Calculations on BN in F-43m (-1% biaxial strain in the (111) plane) with DFT (PBEsol) yield a ΔE vs. the undeformed cell of 4.077 meV/atom and an average in-plane stress (σ_xx + σ_yy)/2 (tensile > 0) of -11.12 GPa.
With PET-MAD-S 1.6 (machine-learned potential), we obtain for Cs2PoBrCl5 in I4mm (+1% biaxial strain in the (100) plane) a ΔE vs. the undeformed cell of 0.467 meV/atom and an average in-plane stress (σ_xx + σ_yy)/2 (tensile > 0) of 0.224 GPa.